First-principles data

compound & space group & system & method & result \\
\hline
SbAs3Se6 & P21/m & +0.8% uniaxial strain along [100] & PET-OMAD-S+D3(BJ) (machine-learned potential) & volume per atom 22.7 Å³/atom \\
SrCu3InSe4 & Ama2, #40 & - & hybrid DFT (HSE06) & theoretical lowest direct bandgap 1.734 eV \\